Computed values

[r2SCAN] CaCu (Cmcm, No. 63): principal EFG component Vzz at the Ca site = -0.95 ×10²¹ V/m², (Vxx − Vyy)/Vzz at the Ca site = 0.41, magnitude of the Ca quadrupole coupling constant = 0.941 MHz, highest Ca NQR frequency = 0.198 MHz, principal EFG component Vzz at the Cu site = -3.03 ×10²¹ V/m², (Vxx − Vyy)/Vzz at the Cu site = 0.88
[r2SCAN+rVV10] C20H12N6O2 (P21/c): principal EFG component Vzz at the O site = 12.9 ×10²¹ V/m², (Vxx − Vyy)/Vzz at the O site = 0.07, magnitude of the O quadrupole coupling constant = 7.99 MHz, highest O NQR frequency = 2.39 MHz
[r2SCAN] SrFeIrAs₂ (I4̄m2, No. 119): principal EFG component Vzz at the As site = -5.02 ×10²¹ V/m², (Vxx − Vyy)/Vzz at the As site = 0.84, magnitude of the As quadrupole coupling constant = 37.7 MHz, highest As NQR frequency = 21.0 MHz
[r2SCAN] HfNi₁₄Ga (P4/mmm, No. 123): principal EFG component Vzz at the Hf site = -8.28 ×10²¹ V/m², (Vxx − Vyy)/Vzz at the Hf site = 0.00, magnitude of the Hf quadrupole coupling constant = 675 MHz, highest Hf NQR frequency = 145 MHz, principal EFG component Vzz at the Ga site = 0.20 ×10²¹ V/m², (Vxx − Vyy)/Vzz at the Ga site = 0.00
[r2SCAN] YScPd14 (P4/mmm): principal EFG component Vzz at the Y site = -0.02 ×10²¹ V/m², principal EFG component Vzz at the Sc site = -0.48 ×10²¹ V/m², (Vxx − Vyy)/Vzz at the Sc site = 0.00, magnitude of the Sc quadrupole coupling constant = 2.54 MHz, highest Sc NQR frequency = 0.544 MHz
[r2SCAN] FeRh₅ (C2/m, No. 12): principal EFG component Vzz at the Fe site = -1.16 ×10²¹ V/m², (Vxx − Vyy)/Vzz at the Fe site = 0.17
[r2SCAN+rVV10] La₂AgBi₄ (P4̄m2, No. 115): principal EFG component Vzz at the La site = 2.40 ×10²¹ V/m², (Vxx − Vyy)/Vzz at the La site = 0.42, magnitude of the La quadrupole coupling constant = 11.9 MHz, highest La NQR frequency = 2.51 MHz, principal EFG component Vzz at the Ag site = 1.81 ×10²¹ V/m², (Vxx − Vyy)/Vzz at the Ag site = 0.00
[r2SCAN+U+rVV10] Fe2Cl13 (P-1): principal EFG component Vzz at the Fe site = 6.89 ×10²¹ V/m², (Vxx − Vyy)/Vzz at the Fe site = 0.69
[r2SCAN+rVV10] CsYZnSe₃ (Cmcm, No. 63): principal EFG component Vzz at the Zn site = -3.83 ×10²¹ V/m², (Vxx − Vyy)/Vzz at the Zn site = 0.20, magnitude of the Zn quadrupole coupling constant = 11.3 MHz, highest Zn NQR frequency = 3.36 MHz
[r2SCAN+rVV10] SrCdCl4 (I41/a): principal EFG component Vzz at the Sr site = -0.51 ×10²¹ V/m², (Vxx − Vyy)/Vzz at the Sr site = 0.00, magnitude of the Sr quadrupole coupling constant = 3.73 MHz, highest Sr NQR frequency = 0.622 MHz, principal EFG component Vzz at the Cd site = 4.41 ×10²¹ V/m², (Vxx − Vyy)/Vzz at the Cd site = 0.00
[r2SCAN] ordered Zn₃In₀.₂₅Ga₁.₇₅ (R3̄m, No. 166): principal EFG component Vzz at the In site = -4.45 ×10²¹ V/m², (Vxx − Vyy)/Vzz at the In site = 0.00, magnitude of the In quadrupole coupling constant = 83.1 MHz, highest In NQR frequency = 13.9 MHz
[r2SCAN+U] LiPuO2 (P21/c): principal EFG component Vzz at the Li site = 0.41 ×10²¹ V/m², (Vxx − Vyy)/Vzz at the Li site = 0.58, magnitude of the Li quadrupole coupling constant = 0.401 MHz, highest Li NQR frequency = 0.211 MHz
[r2SCAN] La₄Sn₅Si₂ (P2/m, No. 10): principal EFG component Vzz at the Si site = -2.96 ×10²¹ V/m², (Vxx − Vyy)/Vzz at the Si site = 0.44
[r2SCAN+rVV10] BaGdAgSeS₂ (Cmcm, No. 63): principal EFG component Vzz at the Gd site = 6.33 ×10²¹ V/m², (Vxx − Vyy)/Vzz at the Gd site = 0.47, magnitude of the Gd quadrupole coupling constant = 194 MHz, highest Gd NQR frequency = 101 MHz, principal EFG component Vzz at the Se site = -8.92 ×10²¹ V/m², (Vxx − Vyy)/Vzz at the Se site = 0.07
[r2SCAN] Sc₅PdAl₄ (P4/mmm, No. 123): principal EFG component Vzz at the Pd site = -3.97 ×10²¹ V/m², (Vxx − Vyy)/Vzz at the Pd site = 0.00, magnitude of the Pd quadrupole coupling constant = 63.4 MHz, highest Pd NQR frequency = 19.0 MHz
[r2SCAN] NaY(CN₂)₂ (Pbcn, No. 60): principal EFG component Vzz at the Na site = 0.43 ×10²¹ V/m², (Vxx − Vyy)/Vzz at the Na site = 0.58, magnitude of the Na quadrupole coupling constant = 1.08 MHz, highest Na NQR frequency = 0.568 MHz, principal EFG component Vzz at the Y site = 3.94 ×10²¹ V/m², (Vxx − Vyy)/Vzz at the Y site = 0.35